Computed values

When the SnCl3⁺ + H + 2e⁻ channel in electron ionization of gaseous SnHCl3 is calculated with PBE0-D3(BJ)//ωB97X-D3(BJ) (remark: not checked against measurements), the thermochemical threshold at 0 K is 11.49 eV.